| crystal | space group | case | method | result |
|---|---|---|---|---|
| SrCa₂As₂ | P3̄m1, No. 164 | (0001)-plane biaxial strain: +1.2% | DFT (PBEsol) | strain-induced change in total energy 1.686 meV per atom; average in-plane stress (tensile positive) 0.754 GPa |
| ordered Ge₀.₂₅Si₀.₇₅ | P3m1, No. 156 | +2.4% (0001) biaxial strain, out-of-plane dimension fixed | WC | strain-induced change in total energy 15.88 meV per atom; average in-plane stress (tensile positive) 4.881 GPa |
| YLuO₃ | Pnma, No. 62 | (001)-plane biaxial strain: +3% | PET-OMAD-S+D3(BJ) (machine-learned potential) | strain-induced change in total energy 16.34 meV per atom; average in-plane stress (tensile positive) 6.276 GPa |
| delafossite LaCuO₂ | R3̄m, No. 166 | +3% [112̄0] uniaxial strain | DFT (PBEsol) | strain-induced change in total energy 5.600 meV per atom; uniaxial stress (tension positive) 3.487 GPa |